Q: What does r²SCAN+rVV10 give for the Ta₂C(0001) [P-3m1]/La₂Si₂O₇(011) [P2₁/c] interface?
A: The shortest distance across is 2.14 Å and the interface dipole is 3.06 eV.

Task: estimate the HSE06 + SOC result for InAs/Cd0.5Mg0.5Se on InAs(110).
Answer: hole barrier from the first layer into the second 1.26 eV, computed first layer's gap 0.300 eV and computed second layer's gap 2.27 eV

Task: estimate the HSE06 + SOC result for In0.3125Ga0.6875As/In0.6875Al0.25Ga0.0625As0.9375P0.0625 on InP(001).
Answer: electron barrier from the first layer into the second 0.198 eV, hole barrier from the first layer into the second 0.185 eV, computed first layer's gap 0.589 eV and computed second layer's gap 0.972 eV

Task: estimate the r²SCAN+rVV10 result for the NaCl(100) [Fm-3m]/InSb(110) [F-43m] interface.
Answer: work of separation 0.165 J/m², shortest distance across 3.33 Å and interface dipole -0.0448 eV

Q: What does r²SCAN+rVV10 give for the Fe₃Al₂Si₄(010) [Cmcm]/SrV₂O₆(001) [Pnma] interface?
A: The shortest distance across is 1.64 Å and the interface dipole is -0.605 eV.

Task: estimate the r²SCAN+rVV10 result for Im-3m Li(110) on R3m NiS(11-20), fit 3.
Answer: work of separation 3.39 J/m², shortest distance across 2.25 Å and contact potential -2.06 eV

Task: estimate the a dielectric-dependent hybrid + SOC result for a Ba₀.₅Pb₀.₅SnO₃/Sr₀.₅Pb₀.₅HfO₃ heterostructure, pseudomorphic on KTa₀.₇₅Nb₀.₂₅O₃(001) (remark: this method failed a lab check: barrier for electrons).
Answer: electron barrier from the first layer into the second 1.25 eV

Q: What does r²SCAN+rVV10 with HSE06 band edges give for Dy₂O₃(110) [Ia-3] on Gd₂O₃(110) [Ia-3] (remark: 4f levels left out)?
A: The valence offset (film less substrate) is -0.0536 eV and the conduction offset (film less substrate) is 0.0467 eV.